Computed values

[r2SCAN meta-GGA] BaAu2Sn [R-3m, rhombohedral], 119Sn Mössbauer resonance: Sn Mössbauer isomer shift with respect to CaSnO3 or SnO2 = 1.93 mm/s, quadrupole splitting (QS) at the Sn site = 0.55 mm/s, principal component of the electric field gradient at the tin site = -6.68 ×10²¹ V/m², EFG asymmetry parameter η at the Sn site = 0.00
[r2SCAN shifted to the HSE06 gap] Pb2OClF [Cmme, orthorhombic]: n (E ∥ a, λ = 589 nm) = 2.19, refractive index along the b axis at 589 nm = 2.19, index of refraction along c at a wavelength of 589 nm = 2.16